Simulation summary

LiSr8Cu3(AsO4)7(SO4) (P1, triclinic)
functional: r²SCAN+U
pressure coefficient of the highest zone-center phonon frequency: 6.21 cm⁻¹ per GPa
mode Grüneisen parameter of the highest-frequency zone-center phonon: 0.31
pressure derivative of the highest Raman-active phonon frequency: 6.21 cm⁻¹ per GPa
bulk modulus from hydrostatic compression: 58 GPa
frequency of the highest optical mode at q = 0 neglecting LO–TO splitting: 1171 cm^-1

ordered Ta0.5Nb0.5C (P63/mmc, hexagonal)
functional: r²SCAN
pressure coefficient of the highest zone-center phonon frequency: 2.91 cm⁻¹ per GPa
mode Grüneisen parameter of the highest-frequency zone-center phonon: 1.29
pressure derivative of the highest Raman-active phonon frequency: 2.91 cm⁻¹ per GPa
smallest zone-centre mode Grüneisen parameter γi (ω > 50 cm⁻¹): 1.29
bulk modulus from hydrostatic compression: 323 GPa
frequency of the highest optical mode at q = 0 neglecting LO–TO splitting: 725 cm^-1

CaPbBi2Mn4Al2O16 (Pm)
functional: r²SCAN+U+rVV10
pressure coefficient of the highest zone-center phonon frequency: 2.94 cm⁻¹ per GPa
mode Grüneisen parameter of the highest-frequency zone-center phonon: 0.41
pressure derivative of the highest Raman-active phonon frequency: 2.94 cm⁻¹ per GPa
smallest zone-centre mode Grüneisen parameter γi (ω > 50 cm⁻¹): -0.14
bulk modulus from hydrostatic compression: 101 GPa
frequency of the highest optical mode at q = 0 neglecting LO–TO splitting: 724 cm^-1